Calculated properties

gas-phase reaction AlCl3 + NH3 → AlCl2(NH2) + HCl; ωB97M-V//PBE0-D3(BJ) (remark: not checked against measurements); ΔH_rxn at 298 K 49.7 kJ mol⁻¹; Gibbs free energy of reaction at 298 K and 1 bar 49 kJ mol⁻¹; Gibbs free energy of reaction at 500 K and 1 bar 47 kJ mol⁻¹; Gibbs free energy of reaction at 700 K and 1 bar 45 kJ mol⁻¹
gas-phase reaction EtCpH → cyclo[C(CHCH3)CHCHCHCH] + H2, EtCpH: 1-ethylcyclopentadiene; CCSD(T)//PBE0-D3(BJ) (remark: not checked against measurements); ΔrH(298 K) 103.3 kJ mol⁻¹
WO2Cl2 + AlH3 → WH(O)2Cl + AlH2Cl (gas-phase ligand exchange); PW6B95-D3(BJ)//ωB97X-D3(BJ) (remark: not checked against measurements); ΔrH(298 K) -33.3 kJ mol⁻¹
the gas-phase reaction WF6 + cyclo[OSiH2OSiH2OSiH2OSiH2] → W(OSiH2OSiH2OSiH2OSiH2F)F5, second reactant: a molecular model of a siloxane ring of four Si; surface modeled: silica; PW6B95-D3(BJ)//ωB97X-D3(BJ) (remark: not checked against measurements); ΔrH(298 K) -68.1 kJ mol⁻¹
the gas-phase reaction Al(CH3CH(CH2)CH3)2I → Al(CH3CH(CH2)CH3)I + CH3CH(CH2)CH3; r²SCAN-D4//PBE0-D3(BJ) (remark: not checked against measurements); ΔrH(298 K) 293.5 kJ mol⁻¹
gas-phase reaction Al(C2H5)2Br → Al(C2H5)Br + C2H5; ωB97M-V//PBE0-D3(BJ) (remark: not checked against measurements); ΔrH(298 K) 326.5 kJ mol⁻¹
gas-phase reaction CH3NCO → CH3 + NCO; optB88-vdW//PBE0-D3(BJ) (remark: not checked against measurements); ΔrH(298 K) 373.5 kJ mol⁻¹
the gas-phase abstraction TaCl5 + H → TaCl4 + HCl; CCSD(T)//ωB97X-D3(BJ) (remark: the same calculation in ωB97M-V missed its lab check on transition metals' reaction enthalpies; strong spin-orbit coupling is left out); ΔrH(298 K) -78.6 kJ mol⁻¹